Relaxed structures from a DFT study of Zr on Al's site near the interface of amorphous ZrO2 on amorphous Al2O3

They can include metastable forms and reference structures, such as a clean host or a free molecule. Learned potentials proposed many of the starting structures, and made any amorphous part.

A periodic cell (Al51O158Zr41, charge -1), relaxed in r2SCAN:
250
Lattice="11 0 0 0 11 0 0 0 23.5601" pbc="T T T"
O 0.703 4.505 0.131
Al 3.275 7.127 0.059
Zr 0.016 6.552 0.15
Zr 4.609 2.257 0.429
Zr 1.1 9.456 0.384
O 9.6 3.089 0.516
O 3.714 5.393 0.52
O 7.1 7.242 0.529
O 2.297 0.145 0.569
Zr 8.115 1.788 0.842
O 10.101 8.272 1.046
Zr 4.475 9.979 1.029
Zr 8.046 8.91 1.075
O 1.678 7.525 1.233
O 4.378 7.756 1.385
O 8.607 10.933 1.413
O 7.427 4.946 1.609
O 0.841 1.932 1.662
O 6.311 9.816 1.738
Zr 5.325 5.771 1.876
O 4.334 1.062 1.987
O 4.984 3.656 2.001
O 10.233 5.852 2.095
Zr 10.996 3.803 2.166
O 0.774 9.748 2.399
O 6.94 1.591 2.579
O 3.331 9.855 2.68
Zr 2.073 0.581 2.768
O 1.599 4.286 3.096
Zr 10.616 7.986 3.067
O 8.487 8.903 3.111
Zr 2.924 7.897 3.183
O 3.895 6.11 3.331
Zr 8.238 5.276 3.445
O 6.604 6.646 3.38
Zr 7.39 10.754 3.463
Zr 5.162 2.369 3.593
O 9.478 3.555 3.568
O 1.225 6.987 3.881
O 3.253 1.622 4.09
O 9.063 0.672 4.2
O 6.922 3.854 4.241
O 9.358 6.892 4.386
O 6.037 9.503 4.415
O 0.973 0.686 4.474
Zr 2.645 4.992 4.632
O 4.392 3.906 4.685
Zr 7.437 7.896 4.867
Zr 8.363 2.443 5.033
O 10.887 8.894 4.965
O 6.487 1.356 5.101
O 3.366 8.36 5.059
Zr 10.388 10.765 5.538
O 8.44 9.592 5.638
O 1.828 3.37 5.67
O 7.51 5.897 5.698
Zr 2.319 1.362 5.987
Zr 5.767 4.748 6.02
O 4.126 0.343 6.132
Zr 10.872 7.092 6.086
Zr 4.722 9.372 6.074
O 1.582 5.896 6.193
O 10.036 1.886 6.288
O 10.178 5.094 6.271
O 4.135 5.917 6.417
O 6.449 8.215 6.615
O 7.744 3.354 6.736
O 1.269 10.812 6.781
O 4.84 3.201 7.169
Zr 0.719 4.071 7.234
Zr 5.721 1.325 7.321
Zr 8.485 5.166 7.543
O 1.029 8.039 7.496
O 7.76 0.722 7.599
O 9.362 7.234 7.613
Zr 7.752 9.612 7.576
O 9.886 10.376 7.564
Zr 2.839 6.854 7.751
O 5.769 10.297 7.795
O 1.523 2.262 7.931
O 3.662 8.726 7.853
O 6.42 5.192 7.998
Zr 9.476 1.58 8.26
O 9.991 3.686 8.426
Zr 0.694 9.847 8.465
O 1.49 5.398 8.565
O 3.887 0.895 8.671
O 6.136 2.179 9.13
Zr 5.112 4.068 9.075
O 4.079 5.926 9.387
O 8.325 9.116 9.445
Zr 4.254 9.964 9.45
O 10.81 0.634 9.566
O 8.633 5.548 9.573
Zr 2.37 1.75 9.749
O 5.675 8.368 9.798
O 2.156 10.392 9.826
O 3.221 3.602 9.851
Zr 9.516 7.416 9.863
O 8.841 2.221 10.134
O 0.06 8.704 10.087
O 2.325 7.424 10.168
Zr 2.122 5.356 10.513
O 5.856 10.777 10.473
O 0.798 3.724 10.617
Zr 9.646 4.057 10.633
O 5.834 3.738 10.939
Zr 6.036 1.645 11.081
O 10.737 6.055 11.078
Zr 4.598 7.198 11.062
Zr 7.039 9.254 11.14
O 3.977 1.458 11.358
Zr 10.048 0.831 11.493
Zr 1.625 8.979 11.536
O 3.723 9.101 11.455
O 1.424 1.446 11.647
O 8.521 7.747 11.572
O 7.946 0.647 11.967
O 5.94 5.995 12.062
O 8.314 4.441 12.219
O 3.212 5.973 12.207
O 10.254 2.674 12.293
Al 0.974 3.119 12.309
O 10.951 10.171 12.301
Al 6.545 4.316 12.414
Al 2.887 1.23 12.779
Al 10.908 6.26 12.849
O 1.195 7.501 13.009
O 6.394 2.477 13.068
O 0.824 4.753 13.149
Zr 7.295 7.102 13.08
O 7.047 9.2 13.272
O 2.142 10.53 13.369
O 2.313 2.858 13.502
Al 8.079 1.439 13.601
O 4.295 0.695 13.847
O 9.379 6.215 13.761
Al 2.783 6.668 13.805
O 9.742 0.737 13.894
Al 0.33 10.728 14.042
O 6.795 4.895 14.137
Al 8.592 4.622 14.21
O 3.528 8.273 14.227
Al 3.567 10.092 14.432
Al 5.57 1.69 14.465
O 8.658 2.881 14.518
O 4.438 5.998 14.702
O 6.963 0.607 14.752
Al 1.568 4.105 14.78
Al 6.853 9.82 14.891
O 0.827 1.253 15.059
Al 10.233 2.167 15.092
O 1.988 5.857 15.234
O 6.681 7.417 15.16
Al 4.849 7.672 15.316
O 10.833 3.91 15.441
Al 5.513 4.809 15.361
O 10.832 9.71 15.409
O 5.17 9.588 15.499
O 5.243 3.022 15.582
O 8.216 9.289 15.895
O 8.465 5.28 16.044
O 3.014 10.831 15.95
O 2.375 3.219 16.149
Al 2.167 1.376 16.204
Al 8.186 7.449 16.214
O 9.655 1.302 16.534
O 9.959 7.178 16.46
Al 10.254 5.26 16.612
Al 9.357 10.505 16.554
Al 0.067 8.528 16.696
Al 2.271 6.295 16.98
O 4.264 7.457 16.967
O 5.896 5.002 17.129
Al 4.354 10.376 17.15
O 5.253 0.85 17.298
Al 5.508 2.514 17.323
O 1.625 7.964 17.334
O 0.73 5.546 17.528
O 7.253 2.917 17.566
Al 7.679 4.716 17.56
O 8.036 0.049 17.844
Al 8.518 1.725 17.779
O 7.355 7.248 17.782
O 10.364 9.769 17.83
O 2.46 1.581 17.921
Al 2.523 3.42 17.943
O 9.609 4.412 18.139
O 3.195 5.207 18.053
Al 5.604 7.71 18.078
O 5.571 9.45 18.223
O 2.998 10.115 18.386
O 4.399 3.209 18.593
Al 4.893 5.037 18.657
Al 2.158 8.694 18.862
Al 6.954 10.261 18.944
O 1.163 3.577 19.128
Al 0.155 5.08 19.208
O 7.641 5.16 19.299
Al 2.668 0.542 19.435
O 9.129 2.108 19.356
O 5.29 6.63 19.409
Al 10.695 10.415 19.444
Al 8.025 6.992 19.513
O 0.849 0.674 19.743
O 9.752 6.888 19.688
Al 8.829 3.882 19.816
O 7.694 8.882 19.761
O 0.703 9.026 19.838
O 1.147 6.276 20.132
O 3.057 7.952 20.158
O 6.692 0.467 20.284
Al 0.984 2.347 20.391
O 2.739 2.029 20.463
O 5.35 4.459 20.456
Al 3.976 3.234 20.562
Al 0.039 7.586 20.601
O 9.447 10.827 20.591
Al 8.256 1.317 20.741
O 10.284 4.271 20.756
O 3.732 10.664 20.756
Al 2.7 6.33 20.99
O 7.849 3.087 21.101
Al 5.705 6.098 21.207
O 7.251 6.976 21.208
O 2.974 4.54 21.318
Al 5.255 0.317 21.444
Al 7.228 8.708 21.45
Al 3.941 8.912 21.387
O 5.058 2.244 21.582
O 5.643 9.386 21.707
Al 6.366 3.478 21.867
O 4.303 6.965 21.945
O 0.415 2.406 22.094
O 0.065 8.087 22.303
Al 9.497 10.646 22.345
O 8.419 1.017 22.505
Al 10.318 3.85 22.561
O 6.349 5.084 22.625
O 1.926 6.346 22.627
O 8.395 9.299 22.611
O 9.381 5.495 22.946
O 3.086 8.932 23.031
Al 2.46 4.543 23.088
O 0.035 10.964 23.087
O 5.073 0.369 23.218
O 2.729 2.77 23.414
Al 1.239 1.524 23.491
O 6.557 2.704 23.514
Al 7.728 5.691 23.557

A periodic cell (Al51O158Zr41, charge -1), relaxed in r2SCAN:
250
Lattice="11 0 0 0 11 0 0 0 23.5601" pbc="T T T"
Al 7.735 5.689 0.004
O 0.707 4.507 0.121
Al 3.276 7.133 0.064
Zr 0.021 6.55 0.159
Zr 4.615 2.265 0.43
Zr 1.098 9.456 0.375
O 9.606 3.096 0.505
O 3.72 5.401 0.517
O 7.101 7.24 0.533
O 2.299 0.142 0.566
Zr 8.117 1.799 0.834
O 10.096 8.27 1.05
Zr 4.46 9.989 1.027
Zr 8.045 8.91 1.079
O 1.682 7.533 1.233
O 4.376 7.767 1.389
O 8.595 10.94 1.411
O 7.436 4.944 1.614
O 0.836 1.929 1.652
O 6.298 9.813 1.734
Zr 5.332 5.778 1.878
O 4.327 1.068 1.983
O 4.988 3.669 1.993
O 10.236 5.843 2.094
Zr 10.985 3.797 2.161
O 0.768 9.757 2.387
O 6.923 1.606 2.548
O 3.329 9.861 2.693
Zr 2.056 0.579 2.767
O 1.617 4.299 3.033
Zr 10.619 8.003 3.074
O 8.473 8.915 3.115
Zr 2.932 7.904 3.201
O 3.902 6.123 3.336
O 6.609 6.643 3.38
Zr 7.35 10.777 3.431
Zr 8.241 5.266 3.458
Zr 5.153 2.38 3.594
O 9.47 3.528 3.567
O 1.235 6.979 3.87
O 3.246 1.62 4.085
O 9.014 0.633 4.244
O 6.92 3.858 4.25
O 9.365 6.895 4.383
O 0.947 0.684 4.463
O 6.048 9.534 4.452
Zr 2.616 4.988 4.601
O 4.373 3.918 4.676
Zr 7.435 7.903 4.872
O 10.922 8.899 4.957
O 6.444 1.375 5.064
Zr 8.358 2.425 5.07
O 3.364 8.353 5.098
O 1.751 3.374 5.59
Zr 10.38 10.768 5.573
O 7.507 5.909 5.706
O 8.519 9.489 5.689
Zr 2.304 1.384 5.965
Zr 5.761 4.758 6.01
Zr 10.866 7.075 6.068
Zr 4.714 9.366 6.121
O 4.109 0.34 6.156
O 10.153 5.046 6.226
O 1.558 5.884 6.185
O 10.023 1.859 6.321
O 4.115 5.914 6.427
O 6.438 8.228 6.62
O 7.706 3.362 6.741
O 1.259 10.831 6.776
O 4.81 3.207 7.149
Zr 0.694 4.055 7.21
Zr 5.674 1.331 7.331
O 7.706 0.748 7.46
Zr 8.483 5.134 7.549
O 1.051 8.066 7.471
O 9.465 7.12 7.631
Zr 7.743 9.653 7.561
O 9.871 10.384 7.634
Zr 2.81 6.86 7.725
O 5.751 10.292 7.842
O 1.652 2.32 7.858
O 6.396 5.2 7.989
O 3.717 8.696 7.959
Zr 9.395 1.544 8.333
O 9.993 3.67 8.44
Zr 0.709 9.873 8.464
O 1.481 5.394 8.563
O 3.896 0.894 8.705
Zr 5.067 4.086 9.043
O 6.108 2.255 9.135
O 8.223 8.85 9.306
O 4.046 5.955 9.376
O 0.022 0.848 9.492
Zr 4.319 10.008 9.525
O 8.603 5.524 9.586
Zr 2.293 1.72 9.722
Zr 9.538 7.361 9.795
O 2.173 10.386 9.837
O 3.193 3.596 9.87
O 5.77 8.433 10.137
O 0.035 8.738 10.066
O 8.73 2.277 10.152
O 2.291 7.391 10.232
O 5.994 10.87 10.419
Zr 2.08 5.302 10.519
O 0.77 3.692 10.615
Zr 9.627 4.021 10.647
O 5.781 3.881 10.955
Zr 4.474 7.226 10.964
Zr 6.004 1.745 11.094
O 10.736 6.057 11.086
Zr 7.488 9.699 11.106
Zr 10.05 0.736 11.395
O 3.989 1.432 11.352
O 3.673 9.094 11.447
Zr 1.582 8.979 11.538
O 8.571 7.863 11.57
O 1.425 1.428 11.662
O 7.877 0.64 12.048
O 6.052 6.291 12.077
O 3.259 5.925 12.207
O 10.183 2.677 12.273
Al 0.917 3.074 12.313
O 8.301 4.577 12.255
O 10.922 10.122 12.337
Al 6.526 4.468 12.399
Al 2.882 1.232 12.773
Al 10.939 6.25 12.846
O 1.22 7.481 13.014
O 6.384 2.563 13.055
O 0.81 4.734 13.137
Zr 7.542 7.114 13.091
O 7.002 9.145 13.16
O 2.143 10.527 13.364
O 2.299 2.856 13.491
Al 8.117 1.466 13.608
O 4.293 0.713 13.844
O 9.401 6.251 13.797
Al 2.822 6.655 13.793
O 9.74 0.73 13.937
Al 0.331 10.74 14.04
O 6.803 4.948 14.142
Al 8.591 4.609 14.229
O 3.558 8.27 14.199
Al 5.579 1.718 14.429
Al 3.576 10.091 14.417
O 8.66 2.887 14.544
O 6.957 0.613 14.705
O 4.459 5.998 14.7
Al 1.582 4.095 14.764
Al 6.858 9.823 14.81
O 0.843 1.255 15.06
Al 10.249 2.166 15.104
O 6.756 7.449 15.101
O 2.004 5.847 15.215
Al 4.893 7.678 15.275
O 10.846 3.914 15.434
Al 5.522 4.81 15.369
O 10.857 9.714 15.412
O 5.199 9.588 15.456
O 5.262 3.027 15.581
O 8.237 9.328 15.828
O 3.032 10.821 15.942
O 8.486 5.259 16.038
O 2.392 3.217 16.138
Al 2.189 1.372 16.196
Al 8.204 7.512 16.228
O 9.962 7.19 16.46
Al 9.381 10.523 16.531
O 9.685 1.318 16.556
Al 10.262 5.255 16.612
Al 0.084 8.535 16.698
O 4.306 7.475 16.93
Al 2.275 6.291 16.96
O 5.918 5.016 17.124
Al 4.365 10.372 17.142
O 5.261 0.846 17.302
Al 5.519 2.507 17.32
O 1.643 7.962 17.326
O 0.737 5.551 17.52
O 7.262 2.916 17.566
Al 7.695 4.71 17.553
O 8.044 0.049 17.827
Al 8.528 1.726 17.784
O 7.365 7.28 17.771
O 10.363 9.77 17.824
O 2.477 1.581 17.912
Al 2.541 3.42 17.932
O 3.211 5.215 18.031
O 9.622 4.413 18.138
Al 5.611 7.721 18.071
O 5.58 9.458 18.215
O 3.006 10.113 18.378
O 4.411 3.217 18.582
Al 4.906 5.045 18.649
Al 2.165 8.694 18.86
Al 6.961 10.273 18.935
O 1.18 3.582 19.118
Al 0.17 5.082 19.205
O 7.653 5.173 19.286
Al 2.679 0.543 19.427
O 9.139 2.114 19.358
O 5.3 6.64 19.398
Al 10.7 10.418 19.438
Al 8.032 7.005 19.509
O 0.858 0.676 19.731
O 9.758 6.899 19.684
Al 8.838 3.892 19.814
O 7.7 8.894 19.755
O 0.708 9.027 19.831
O 1.155 6.282 20.128
O 3.065 7.955 20.155
O 6.699 0.477 20.276
Al 0.994 2.349 20.382
O 5.356 4.469 20.448
O 2.749 2.033 20.452
Al 3.982 3.241 20.559
Al 0.045 7.59 20.602
O 9.454 10.831 20.587
Al 8.262 1.325 20.739
O 10.296 4.279 20.749
O 3.738 10.668 20.75
Al 2.707 6.336 20.993
O 7.856 3.097 21.095
Al 5.712 6.107 21.204
O 7.256 6.987 21.198
O 2.981 4.545 21.317
Al 5.261 0.324 21.441
Al 7.234 8.718 21.445
Al 3.949 8.916 21.385
O 5.066 2.251 21.573
O 5.649 9.395 21.699
Al 6.371 3.487 21.861
O 4.31 6.972 21.942
O 0.422 2.408 22.084
O 0.07 8.09 22.305
Al 9.498 10.65 22.341
O 8.422 1.022 22.499
Al 10.329 3.856 22.554
O 6.36 5.092 22.619
O 1.93 6.352 22.627
O 8.397 9.303 22.613
O 9.386 5.501 22.941
O 3.09 8.936 23.026
Al 2.466 4.547 23.09
O 0.036 10.969 23.082
O 5.074 0.374 23.215
O 2.735 2.772 23.41
Al 1.244 1.525 23.484
O 6.562 2.712 23.503

A periodic cell (Al51O158Zr41, charge +1), relaxed in r2SCAN:
250
Lattice="11 0 0 0 11 0 0 0 23.5601" pbc="T T T"
O 0.687 4.503 0.133
Al 3.257 7.127 0.08
Zr 10.998 6.551 0.15
Zr 4.606 2.252 0.413
Zr 1.095 9.457 0.371
O 9.597 3.083 0.518
O 3.701 5.403 0.547
O 7.048 7.243 0.51
O 2.3 0.14 0.569
Zr 8.116 1.777 0.825
O 10.074 8.277 1.043
Zr 4.466 9.975 1.038
Zr 8.016 8.902 1.077
O 1.637 7.536 1.28
O 4.356 7.766 1.408
O 8.579 10.92 1.431
O 7.429 4.976 1.581
O 0.842 1.928 1.659
O 6.291 9.806 1.776
Zr 5.34 5.783 1.856
O 4.323 1.07 1.984
O 4.994 3.662 1.985
Zr 0 3.789 2.145
O 10.207 5.852 2.106
O 0.761 9.792 2.389
O 6.957 1.6 2.596
O 3.331 9.857 2.715
Zr 2.083 0.582 2.757
O 1.624 4.303 3.046
Zr 10.64 8.034 3.038
O 8.491 8.92 3.121
Zr 2.959 7.917 3.244
Zr 8.287 5.325 3.38
O 3.93 6.138 3.361
O 6.638 6.683 3.372
Zr 7.411 10.764 3.458
Zr 5.184 2.373 3.568
O 9.494 3.584 3.566
O 1.239 7.03 3.931
O 3.328 1.545 4.132
O 9.072 0.712 4.202
O 6.944 3.897 4.201
O 9.394 6.939 4.385
O 0.978 0.742 4.451
O 6.047 9.551 4.476
Zr 2.657 4.981 4.583
O 4.401 3.905 4.662
Zr 7.459 7.923 4.867
O 10.916 8.949 4.944
Zr 8.37 2.486 5.007
O 6.484 1.413 5.143
O 3.426 8.373 5.161
Zr 10.419 10.809 5.508
O 1.809 3.378 5.623
O 8.482 9.636 5.642
O 7.533 5.954 5.686
Zr 5.822 4.748 5.942
Zr 2.348 1.396 5.959
Zr 10.926 7.124 6.02
O 1.601 5.887 6.16
Zr 4.773 9.42 6.157
O 10.069 1.963 6.275
O 10.192 5.159 6.284
O 4.144 0.391 6.367
O 4.158 5.89 6.434
O 7.717 3.431 6.698
O 6.506 8.285 6.666
O 1.32 10.828 6.742
O 4.865 3.227 7.131
Zr 0.733 4.09 7.191
Zr 5.812 1.406 7.363
O 1.099 8.067 7.434
Zr 8.49 5.221 7.515
O 7.826 0.773 7.586
O 9.373 7.332 7.642
Zr 7.838 9.658 7.57
O 9.956 10.437 7.573
Zr 2.868 6.876 7.665
O 1.614 2.288 7.903
O 6.428 5.294 7.94
O 3.772 8.714 7.983
O 5.858 10.349 7.954
Zr 9.569 1.592 8.238
O 10.012 3.709 8.42
Zr 0.786 9.865 8.42
O 1.507 5.43 8.54
Zr 5.088 4.208 8.951
O 4.138 1.059 9.063
O 6.263 2.422 9.118
O 4.07 6.033 9.358
O 0.026 0.728 9.519
O 8.636 5.583 9.542
O 8.422 9.27 9.504
Zr 4.346 10.029 9.538
O 3.207 3.632 9.746
Zr 2.217 1.768 9.808
Zr 9.534 7.438 9.822
O 2.237 10.457 9.771
O 0.097 8.709 10.03
O 8.955 2.151 10.127
O 5.825 8.461 10.192
O 2.293 7.38 10.279
Zr 2.099 5.289 10.48
O 0.831 3.624 10.619
Zr 9.616 4.043 10.591
O 5.822 10.889 10.806
Zr 5.5 1.841 10.904
O 5.576 3.961 10.949
Zr 4.437 7.223 11.004
O 10.726 6.027 11.053
Zr 7.306 9.58 11.2
O 3.672 9.103 11.43
Zr 10.185 0.835 11.455
O 3.625 1.628 11.477
O 8.507 7.795 11.568
Zr 1.576 8.943 11.563
O 1.243 1.391 11.786
O 8.191 0.343 11.935
O 8.257 4.539 12.112
O 6.028 6.267 12.058
O 3.259 5.907 12.188
O 10.157 2.743 12.291
Al 6.513 4.394 12.321
O 10.923 10.075 12.293
Al 0.887 3.128 12.369
O 6.393 2.381 12.844
Al 10.918 6.23 12.826
Al 2.71 1.198 12.937
O 1.192 7.464 13.006
O 0.831 4.763 13.142
Zr 7.51 6.983 13.122
O 6.887 9.008 13.168
O 2.095 10.46 13.401
Al 8.107 1.36 13.461
O 2.2 2.837 13.575
O 4.229 0.669 13.832
O 9.798 0.735 13.846
O 9.378 6.135 13.76
Al 2.802 6.591 13.798
O 6.799 4.848 14.067
Al 0.297 10.656 14.055
O 3.537 8.21 14.176
Al 5.58 1.648 14.318
Al 8.593 4.51 14.262
Al 3.557 10.031 14.438
O 8.596 2.779 14.467
O 6.945 0.514 14.553
O 4.445 5.934 14.667
Al 1.537 4.074 14.825
Al 6.806 9.756 14.799
O 0.815 1.173 15.1
Al 10.207 2.097 15.082
O 6.729 7.337 15.105
O 1.988 5.815 15.236
Al 5.519 4.748 15.326
Al 4.861 7.608 15.272
O 10.77 3.87 15.396
O 5.164 9.521 15.449
O 10.777 9.636 15.4
O 5.28 2.96 15.482
O 8.176 9.273 15.816
O 8.447 5.171 16.022
O 3 10.766 15.954
Al 2.152 1.315 16.24
O 2.342 3.172 16.175
Al 8.155 7.473 16.246
O 9.6 1.246 16.51
O 9.908 7.134 16.454
Al 10.218 5.212 16.624
Al 9.317 10.454 16.553
Al 0.042 8.477 16.706
O 4.268 7.408 16.923
Al 2.257 6.257 16.987
O 5.878 4.941 17.093
O 5.246 0.807 17.239
Al 4.328 10.344 17.162
Al 5.486 2.47 17.263
O 1.607 7.925 17.335
O 7.229 2.86 17.537
Al 7.656 4.645 17.547
O 0.703 5.51 17.513
Al 8.479 1.664 17.776
O 7.316 7.233 17.775
O 10.331 9.723 17.824
O 8.005 10.983 17.836
O 2.461 1.534 17.943
Al 2.524 3.376 17.962
O 9.588 4.37 18.135
O 3.179 5.175 18.061
Al 5.563 7.681 18.078
O 5.54 9.419 18.218
O 2.978 10.08 18.398
O 4.396 3.169 18.559
Al 4.884 4.99 18.643
Al 2.132 8.662 18.869
Al 6.925 10.218 18.956
O 1.15 3.547 19.128
Al 0.141 5.046 19.21
O 9.098 2.068 19.343
O 7.611 5.12 19.275
O 5.272 6.591 19.399
Al 10.674 10.385 19.438
Al 2.652 0.505 19.459
Al 7.991 6.952 19.515
O 9.721 6.856 19.677
O 0.828 0.643 19.751
Al 8.809 3.845 19.808
O 7.652 8.835 19.77
O 0.673 8.992 19.831
O 1.12 6.247 20.141
O 3.038 7.926 20.162
O 6.67 0.437 20.284
Al 0.966 2.32 20.393
O 5.328 4.423 20.446
O 2.721 2.006 20.472
Al 3.953 3.213 20.582
Al 0.004 7.557 20.597
O 9.42 10.787 20.581
Al 8.236 1.285 20.739
O 10.26 4.242 20.747
O 3.715 10.637 20.772
Al 2.674 6.314 21.001
O 7.834 3.057 21.097
Al 5.668 6.068 21.203
O 7.232 6.928 21.223
O 2.961 4.53 21.338
Al 3.925 8.883 21.395
Al 5.243 0.286 21.453
Al 7.204 8.666 21.466
O 5.037 2.222 21.601
O 5.625 9.36 21.72
Al 6.353 3.454 21.86
O 4.284 6.953 21.952
O 0.406 2.398 22.098
O 0.041 8.074 22.299
Al 9.491 10.612 22.332
O 8.421 0.991 22.504
Al 10.307 3.841 22.554
O 6.307 5.056 22.626
O 1.911 6.348 22.65
O 8.373 9.278 22.62
O 9.369 5.494 22.937
O 3.067 8.919 23.044
Al 2.451 4.542 23.107
O 0.027 10.953 23.08
O 5.082 0.351 23.231
O 2.723 2.77 23.424
Al 1.238 1.52 23.484
O 6.56 2.688 23.513
Al 7.701 5.706 23.506
